Simulation summary

Task: estimate the r2SCAN+rVV10 result for the etch step (*O)2SiF2 + PF3(g) → (*O)SiF3 + *OPF2 (PF3 breaking the Si-O back bond; once the site has reacted with 1 HF) on amorphous SiO2 with a surface OH density of 4.1 nm⁻² (Si site, starting coordination 2 F (1.57, 1.58 Å) + 2 O (1.60, 1.61 Å), rupture of the 1.61 Å bond, lateral cell area 1.45 nm²) (remark: one patch of a glass that a learned potential made; one site of one small amorphous model; the surface is metastable, as it has a lower form; charges from the smooth valence density).
Answer: net atomic charge of the reacting Si in the TS from Bader analysis 3.29 e, net atomic charge of the reacting O in the TS from Bader analysis -1.52 e, net atomic charge of the reacting P in the TS from Bader analysis 2.24 e and net atomic charge of the reacting F in the TS from Bader analysis -0.82 e